Calculations on a neutral B monovacancy in Co23B6 [Fm-3m] (supercell of 29 atoms) with DFT-PBE yield a density of states within about 0.4 eV of the Fermi level of 1.119 states/eV per atom, a spin polarisation near the Fermi level of -63.49 % and a largest spin moment on one atom of 1.974 μB.